First-principles data

CHGNet 0.3.0 (machine-learned potential) run on Cd5ZnO6 (P-3m1), +4.5% biaxial strain in the (0001) plane finished: average volume per atom = 13.5 Å³/atom
SevenNet-0 (machine-learned potential) run on MgCl2 (Pnnm) (remark: without LO-TO splitting) finished: highest-frequency Γ mode without LO–TO splitting = 285 cm^-1
r2SCAN run on ScAlN2 (P3m1), +3% biaxial strain in the (0001) plane finished: average volume per atom = 12.5 Å³/atom
PET-MAD-S 1.6 (machine-learned potential) run on BaSb2 (P21/m), +2.4% uniaxial strain along [001], other dimensions held (remark: doubtful: it relaxed to a cell whose proportions differ from the given one's by over 8%) finished: ΔE vs. the undeformed cell = 2.395 meV/atom, stress along the uniaxial loading direction (positive for tension) = 0.865 GPa
PBEsol run on Ni4N (P-43m) finished: length of lattice vector a = 3.722 angstrom, crystal density = 8.009 g/cm^3, average nearest-neighbour interatomic distance = 1.735 angstrom, shortest N–neighbor distance in the first coordination shell = 1.735 angstrom, largest N–ligand distance in the first coordination shell = 1.735 angstrom
PBEsol run on HfO2 (P42/nmc), -1% biaxial strain in the (110) plane finished: length of lattice vector a = 3.542 angstrom, cell length c = 5.080 angstrom, crystal density = 10.97 g/cm^3, average nearest-neighbour interatomic distance = 2.058 angstrom, shortest Hf–neighbor distance in the first coordination shell = 2.058 angstrom, largest Hf–ligand distance in the first coordination shell = 2.058 angstrom; vs measured: unstrained HfO2 (tetragonal, P42/nmc): density = 10010 kg/m³
PBE run on GaAlN2 (P3m1), -1% uniaxial strain along [1-100] finished: length of lattice vector a = 3.151 angstrom, cell length c = 10.29 angstrom, crystal density = 4.649 g/cm^3, average nearest-neighbour interatomic distance = 1.921 angstrom, shortest Al–neighbor distance in the first coordination shell = 1.907 angstrom, largest Al–ligand distance in the first coordination shell = 1.921 angstrom
LDA run on Cr2OSI2 (Pmm2), at 1 GPa finished: calculated bandgap energy = 0.00 eV
PET-OMat-S (machine-learned potential) run on sinoite (Si2N2O), -2% biaxial strain in the (010) plane finished: lowest ω_opt(Γ) (< 0 if imaginary) = 190.3 cm^-1
PBE run on PrCo9Si4 (I4/mcm) finished: average volume per atom = 12.3 Å³/atom
HSE06 run on InAlO3 (R3c) finished: calculated bandgap energy = 4.08 eV
PBE run on CsAlSiO4 (P63) (remark: doubtful: it includes the strain energy of another functional's geometry) finished: formation energy from the elements = -2.73 eV atom⁻¹